Computed values

MACE-MPA-0+D3(BJ) (machine-learned potential) predicts that the (10-10) Na3As-type lithium phosphide surface (film thickness 10.9 Å) has a surface energy per unit area of 1.77 J/m2. PBE+D3(BJ) predicts that a 2D sheet of tetragonal ordered FeS0.5Se0.5 [P4mm, tetragonal] (1 layer thick) (remark: doubtful) has a formation enthalpy of -0.33 eV per atom. PBE predicts that TiTaSi4 [C2] has a N(E) within ~0.4 eV of E_F of 0.417 states/eV per atom. HSE06@PBE predicts that a 2D sheet of lead(II) sulfide (PbS) has a calculated energy band gap of 1.94 eV. PBE gives a neutral vacancy on the lithium sublattice (VLi) in orthorhombic LiTiPO5 (32-atom cell, μ_i = μ_i(pure element)) (remark: doubtful: it includes the strain energy of another functional's geometry) an E_f of 5.19 eV. PBE gives tetragonal PbCaZrTiO6 [I-4, tetragonal] (remark: doubtful) a m_e* of 1.02 m₀. SevenNet-0 (machine-learned potential) gives a neutral lithium antisite on the cadmium site (LiCd) in cubic LiAg2Cd [Fm-3m, cubic] (32-atom cell, μ_i = μ_i(pure element)) an E_f of -0.07 eV. mBJ predicts that alpha-germanium(IV) nitride has a calculated largest energy gap near the Fermi level of 3.279 eV and a calculated energy separation between the highest filled and lowest empty states of 3.279 eV. HSE06@PBE gives monoclinic HfSnO4 [P21/m, monoclinic] a calculated energy band gap of 4.38 eV. r2SCAN gives trigonal Hf3Ti2SiC6 [P31m, trigonal] (remark: doubtful: it includes the strain energy of another functional's geometry) a formation enthalpy of -0.55 eV per atom. PBEsol predicts that ZrTa2C3 [P-3m1] has a unit cell dimension a of 3.189 Å and a cell length c of 7.828 Å. PBEsol predicts that a neutral vacancy on the palladium sublattice (VPd) in orthorhombic PtPdGeSi [Pmc21, orthorhombic] (32-atom cell, μ_i = μ_i(pure element)) has an E_f of 1.69 eV. PBE+D3(BJ) gives trigonal ordered Hf0.5Ti0.5SSe [P-3m1, trigonal] (remark: doubtful) a N(E) within ~0.4 eV of E_F of 0.247 states/eV per atom. PBEsol gives a neutral rhodium antisite on the yttrium site (RhY) in CsCl-type YRh (calculated in a cell of 32 atoms) a N(E) within ~0.4 eV of E_F of 0.521 states/eV per atom. EAM (force field) predicts that trigonal TiTa2 [P-3m1, trigonal] has a cell volume per atom of 17.9 Å3/atom. r2SCAN predicts that monoclinic TiHf2NbO8 [C2/m, monoclinic] has a N(E) within ~0.4 eV of E_F of 0.335 states/eV per atom.